DFT results

Crystal; System; Method; Remark; Bader charge on P at the site of attack [e]; AIM charge on the departing oxygen atom [e]
glassy phosphosilicate network of composition Si32P4O74 with 0.125 P atoms per Si; reaction P-O + H2S → P-SH + H-O of one molecule with one P-O bond, at one 1.56 Å bond picked as typical, with the attacked P bonded to 4 O, and the leaving O to 1 P and 1 Si at an angle of 153° to the bond, before the molecule comes; r²SCAN+rVV10; the glass is a bond-switching model; 3.76; -1.61